Computed values

At the hybrid DFT (HSE06) level, gibbsite Al(OH)₃ (P2₁/c, No. 14) shows a calculated least direct gap of 7.26 eV.

At the hybrid DFT (HSE06) level, RbMgI3 (P63/mmc) shows a calculated least direct gap of 3.94 eV.

At the hybrid DFT (HSE06) level, KNaLaNbO₅ (P4/nmm, No. 129) shows a calculated least direct gap of 5.12 eV.

According to hybrid DFT (HSE06), CsCO₂N₄ (P1̄, No. 2) has a calculated least direct gap of 2.69 eV.